First-principles data

compound & system & functional & remark & ground-state partial charge on C from Bader analysis [e] & initial-state C 1s CLS range over like atoms (max − min) [eV] \\
\hline
bare Ru(0001) & C atom (bonded to 2 H and 2 C; one of 2 alike) of intact adsorbed (benzene)(1,3-cyclohexadiene)ruthenium, coverage 0.99 per nm² & r2SCAN on r2SCAN+rVV10 geometries & partly dissociated, with a bond stretched by over 18%; at best metastable, as a reacted form is lower & 0.06 & 0.08 \\